Compound & Space group & Case & Method & Remark & Workfunction [eV] \\
\hline
Co1 Ni2 Si6 & I4/mmm, No. 139 & (100)-oriented surface, t$_{film}$ = 7.6 Å & PBE & - & 4.86 \\
Co2 Fe3 Ni1 & Cmmm, No. 65 & (010)-oriented surface, t$_{film}$ = 17.5 Å & PBE & - & 4.70 \\
Si2CGe & P3m1 & (11-20) surface, 3.4 Å film & PBE & - & 4.40 \\
marcasite FeS$_{2}$ & Pnnm, No. 58 & (001)-oriented surface, t$_{film}$ = 5.1 Å & PBE & doubtful & 4.92 \\
CaCo2P2 & I4/mmm & (100) surface, 7.6 Å film & LDA & - & 4.36 \\
Ba2 Bi1 In1 & Amm2, No. 38 & (010)-oriented surface, t$_{film}$ = 8.0 Å & PBE & - & 2.92 \\
Bi4Sb2Te9 & - & neutral Bi-on-Te antisite (next to 3 Bi) in a sheet, 30-atom cell & r²SCAN & doubtful & 5.36 \\
Bi1 In1 & - & film with its surfaces parallel to the (100) planes, thickness ≈ 12 Å & LDA & - & 4.41 \\
Co1 Ni1 Si4 & Pmmn, No. 59 & (100)-oriented surface, t$_{film}$ = 7.5 Å & LDA & - & 5.18 \\
Cd1 S3 Sn1 & R3m, No. 160 & isolated sheet, 3 layers thick & PBE+D3 & doubtful & 6.67 \\
NiAl & - & (110) film, about 8 Å thick & vdW-DF & - & 4.52 \\
Ca1 Fe2 P2 & I4/mmm, No. 139 & (101)-oriented surface, t$_{film}$ = 10.7 Å & r²SCAN & doubtful & 4.69 \\
Lu2Al2GeSi & Imm2 & (100) surface, 4.0 Å film & PBEsol & - & 3.84 \\
Fe2 Ga1 Pr1 Sb1 & I4mm, No. 107 & (100)-oriented surface, t$_{film}$ = 6.1 Å & LDA & doubtful & 4.01 \\
Os1 Sb1 Se1 & P2$_{1}$/c, No. 14 & (010)-oriented surface, t$_{film}$ = 9.5 Å & PBE & - & 4.52 \\
C1 N2 Nb4 & I4/mmm, No. 139 & (100)-oriented surface, t$_{film}$ = 8.9 Å & PBE & - & 3.35 \\